Calculations on a neutral missing Hf atom (v_Hf) in MgHf2C [P63/mmc, no. 194] (supercell of 32 atoms) with DFT-r2SCAN yield an average outward relaxation of the first-neighbor shell around the defect of 0.102 Å and a largest host-atom relaxation distance of 0.124 Å.
Calculations on the (101) surface plane of CoIn2 [I4/mcm, no. 140] (6.3 Å slab) with PBEsol+SOC (remark: doubtful: the cells may differ in a second way, such as a distortion that only some of them made, so their differences needn't come from the stated change) yield a maximum local spin moment of 0.829 μB.
Calculations on the (11-20) surface plane of Y2CN2O2 [P-3m1, no. 164] (7.4 Å slab) with DFT-HSE06 yield an average distance from each atom to its closest neighbor of 1.752 Å, a film thickness measured between the outermost atomic centers of 5.543 Å and a shortest nearest-neighbor distance of 1.222 Å.
With DFT-r2SCAN, we obtain for a Ge dopant on an As site (Ge_As) in Sc4AsS2 [P21/m, no. 11] (1-in-4 replacement) a lattice constant a of 3.706 Å, a unit-cell parameter b of 12.19 Å, a c lattice constant of 6.258 Å, an average distance from the dopant site to its 6 nearest neighbors of 2.787 Å and a volumetric strain based on volume per atom of 0.470 %.